{"formula": "LaIrI", "sg": "P-3m1", "xc": "r2SCAN+rVV10", "reflectance at 450 nm [%]": 41, "reflectance at 550 nm [%]": 38, "reflectance at 633 nm [%]": 36, "reflectance at 650 nm [%]": 37}
{"formula": "TaPt₈Al₂", "sg": "No. 12", "xc": "DFT (r2SCAN)", "reflectance at 450 nm [%]": 55, "reflectance at 550 nm [%]": 55, "reflectance at 633 nm [%]": 55, "reflectance at 650 nm [%]": 55}
{"formula": "TiAuZn", "sg": "No. 187", "xc": "DFT (r2SCAN)", "reflectance at 450 nm [%]": 53, "reflectance at 550 nm [%]": 57, "reflectance at 633 nm [%]": 58, "reflectance at 650 nm [%]": 58}
{"formula": "ordered PdSn₀.₅Ge₀.₅", "sg": "No. 11", "xc": "DFT (r2SCAN)", "reflectance at 450 nm [%]": 54, "reflectance at 550 nm [%]": 58, "reflectance at 633 nm [%]": 59, "reflectance at 650 nm [%]": 59}
{"formula": "HgCdTeSe", "sg": "No. 160", "xc": "r2SCAN+rVV10", "reflectance at 450 nm [%]": 33, "reflectance at 550 nm [%]": 32, "reflectance at 633 nm [%]": 30, "reflectance at 650 nm [%]": 30}
{"formula": "CaIn₁₅Sn₄", "sg": "No. 123", "xc": "DFT (r2SCAN)", "reflectance at 450 nm [%]": 86, "reflectance at 550 nm [%]": 87, "reflectance at 633 nm [%]": 87, "reflectance at 650 nm [%]": 86}
{"formula": "lutetium nickel borocarbide", "sg": "No. 139", "xc": "DFT (r2SCAN)", "reflectance at 450 nm [%]": 48, "reflectance at 550 nm [%]": 50, "reflectance at 633 nm [%]": 54, "reflectance at 650 nm [%]": 55}
{"formula": "HfCu₄Ag", "sg": "No. 216", "xc": "DFT (r2SCAN)", "reflectance at 450 nm [%]": 56, "reflectance at 550 nm [%]": 58, "reflectance at 633 nm [%]": 66, "reflectance at 650 nm [%]": 67}